DFT results

1. HfRh2Ga (space group P4/mmm), neutral vacancy on the hafnium sublattice (VHf), 32-atom simulation cell: DFT-PBEsol electronic density of states near the Fermi level (within about 0.4 eV) 0.338 states/eV per atom
2. LaY5Ir2O14 (space group C2/m): DFT (r2SCAN) electronic density of states near the Fermi level (within about 0.4 eV) 0.220 states/eV per atom, spin polarization near the Fermi level -79.41 %, largest on-site spin moment 1.047 Bohr magnetons
3. Ca2Co3O8 (space group C2/m), chlorine-on-oxygen substitution (ClO) (site 1 of 3), 1 out of 16: optB88-vdW electronic density of states near the Fermi level (within about 0.4 eV) 0.475 states/eV per atom, spin polarization near the Fermi level -56.38 %, net spin magnetization integrated over the cell 5.039 Bohr magnetons, largest on-site spin moment 0.665 Bohr magnetons
4. Hf2ZrNb2S10 (space group P3m1), neutral lithium in an interstitial position (Li_i), 45-atom simulation cell: r²SCAN+D3(BJ) electronic density of states near the Fermi level (within about 0.4 eV) 0.366 states/eV per atom
5. Mn4FeNi15 (space group P4/mmm): HISS electronic density of states near the Fermi level (within about 0.4 eV) 0.264 states/eV per atom, spin polarization near the Fermi level -19.95 %, largest on-site spin moment 4.054 Bohr magnetons
6. Ni3C (space group P6_322): DFT (LDA) electronic density of states near the Fermi level (within about 0.4 eV) 0.688 states/eV per atom
7. Fe5Co2Pd2Ni (space group P4/mmm), chromium-on-iron substitution (CrFe) (next to 4 Co, 4 Fe and 4 Pd), 20% Cr-doped: DFT-PBEsol electronic density of states near the Fermi level (within about 0.4 eV) 1.005 states/eV per atom, spin polarization near the Fermi level -30.20 %, net spin magnetization integrated over the cell 14.21 Bohr magnetons, largest on-site spin moment 2.776 Bohr magnetons
8. Al2AsSb (space group Cm), tellurium-on-antimony substitution (TeSb) (site 2 of 3), 1 out of 8: optB88-vdW (remark: doubtful) electronic density of states near the Fermi level (within about 0.4 eV) 0.281 states/eV per atom
9. Mn4Co5Cu3Al4 (space group P-43m): DFT-PBEsol electronic density of states near the Fermi level (within about 0.4 eV) 0.658 states/eV per atom, spin polarization near the Fermi level 2.53 %, largest on-site spin moment 2.950 Bohr magnetons, enthalpy of mixing ΔH_mix from the Fm-3m end members MnCo2Al and MnCu2Al 38.57 meV atom⁻¹
10. Ni2B (space group Pnma): HSE03 electronic density of states near the Fermi level (within about 0.4 eV) 0.410 states/eV per atom
11. CsZn4PAs2 (space group P4/mmm): DFT (LDA) electronic density of states near the Fermi level (within about 0.4 eV) 0.092 states/eV per atom
12. Ni3Ti-type TiPt3, calcium-on-platinum substitution (CaPt) (site 2 of 2), 1 out of 24: MS0 electronic density of states near the Fermi level (within about 0.4 eV) 0.500 states/eV per atom